Computed values

Within rev-vdW-DF2, the band of the antisymmetric Si-C stretch of CH3 bonded to Si (mixed with the rock of CH3 bonded to Si; skeletal bend at Si bonded to two C, N and O; one mode per cell) at the reacting site after the step O-H* + SiMe3(NEt2) → O-SiMe2(NEt2)* + CH4 on amorphous SiO2 with 4.1 OH per nm² (1.5 nm² cell) (remark: such values missed their lab check in r2SCAN+rVV10; one small patch, and a learned potential made the glass; the product may have lower forms) is found to have a harmonic vibrational wavenumber ν̃ of 784 cm-1.
A vacancy of Ge next to interstitial F in diamond-cubic Ge (Fd-3m) (at the measured lattice, charge -1, C1 but nearly Cs symmetry, local vibrational mode: the only one, mainly a stretch of Ge-F) was studied in RPBE (remark: the ground state's spin is unsure; another spin is lower in r2SCAN), where its harmonic wavenumber for a supercell of 64 lattice sites with single-k-point sampling equals 503 cm-1.
Within rev-vdW-DF2, the band of the O-H stretch of OH bonded to two Al (the lower in wavenumber of 2 such; 3 modes per cell) at the reacting site before the step Ru(dmbd)(CO)3 → Ru(dmbd)(CO)2* + CO (dmbd = 2,3-dimethylbutadiene) on hydroxylated alpha-Al₂O₃ (0001) carrying 15.3 × 10¹⁴ bridging OH/cm² (1.4 nm² cell) (remark: such values missed their lab check in r2SCAN+rVV10) is found to have an intensity-weighted average harmonic wavenumber of 3672 cm-1.
Within r2SCAN+rVV10, a gain peak (mostly the Si-H stretch of SiH2 bonded to two O; the higher in wavenumber of 2 such) in the infrared difference spectrum (after less before, reacting groups only, field normal to the surface, 20 cm-1 line width) of the step O-H* + O-SiH3* → (O)2SiH2* + H2 (earlier: SiH3(NiPr2) binds at O-H and loses NiPr2 as HNiPr2) on amorphous InGaZnO₄ with 6.9 OH/nm² (1.2 nm² cell) (remark: such values missed their lab check in r2SCAN+rVV10; one small patch, and a learned potential made the glass; the product may have lower forms) is found to have a harmonic vibrational wavenumber ν̃ of 2212 cm-1.